* clean c-TaN(100) with a distorted structure, surface Ta atom (bonded to 5 N, and to 2 C of the adsorbate; 0.1 Å below the adsorbate-free surface's top heavy atom; one of 2 alike) beside intact adsorbed dicobalt hexacarbonyl tert-butylacetylene, surface coverage 0.65 nm⁻²: r²SCAN+rVV10 (remark: the thin slab distorts; the surface is metastable, as it has a lower form; a lower magnetic state wasn't used; partly dissociated, with a bond stretched by over 18%) shortest bond length Ta-N 2.20 Å, longest bond length Ta-N 2.61 Å, shortest bond length Ta-C (to the adsorbate) 2.23 Å, longest bond length Ta-C (to the adsorbate) 2.29 Å